First-principles data

When the reaction MoO2Cl2 → MoO2Cl* + Cl* at a full inhibitor layer of iodoethane (bound by EtI → C2H5* + I*; 1.7 per nm²), less one molecule per cell, on clean TiN (100) facet (10 Pa gas pressure, 1.78 nm² cell) is calculated with transition-state theory on optB88-vdW//r2SCAN+rVV10 (remark: not checked against measurements; an unconfirmed saddle; its electronic state is in doubt; with estimated vibrations), the Arrhenius activation energy Ea with the adsorbed state as initial state, T = 400 °C is 1.29 eV, the log10 of the surface reaction rate constant relative to the adsorbed state, k in s⁻¹, T = 400 °C is 3.6, the decadic logarithm of the reverse reaction rate constant, k in s⁻¹, at 400 °C is 10.2 and the log₁₀ of the forward reaction rate per surface site (s⁻¹) at 400 °C, back reaction ignored is 3.5.
When the reaction OctSH → C8H17S* + H* (by S-H scission; OctSH = 1-octanethiol) on amorphous HfO2 with 6.7 OH per nm² (2.39 nm² cell) is calculated with r2SCAN+rVV10 (remark: not checked against measurements; one patch of a glass that a learned potential made; the product is barely a minimum), the E(adsorbed products) − E(separated reactants) is -1.16 eV.